[r²SCAN+rVV10] RbCuO (I4/mmm, tetragonal): ρ_calc = 4.30 g cm⁻³, E_hull (compound itself excluded from the hull) = -55 meV/atom, cohesive energy of the solid = 3.68 eV atom⁻¹
[r2SCAN meta-GGA] HfTi3N (C2/m): ρ_calc = 7.19 g cm⁻³, E_hull (compound itself excluded from the hull) = 59 meV/atom, cohesive energy of the solid = 5.88 eV atom⁻¹, electronic density of states at the Fermi level N(EF) = 0.51 per eV per atom
[DFT (PBEsol)] HfSn2O6 (Pnnm, orthorhombic): ρ_calc = 7.68 g cm⁻³, E_hull (compound itself excluded from the hull) = 21 meV/atom
[r2SCAN meta-GGA] ScFeCo2 (R-3m): ρ_calc = 6.69 g cm⁻³, E_hull (compound itself excluded from the hull) = 41 meV/atom, cohesive energy of the solid = 4.75 eV atom⁻¹, electronic density of states at the Fermi level N(EF) = 0.65 per eV per atom